When the (211) face of Nb3Pd (#223) is calculated with r2SCAN, the work function is 4.0 eV.
When the (130) face of Cu2Ni4P6Sr3 (#71) (spin polarization neglected) is calculated with r2SCAN, the work function is 3.7 eV.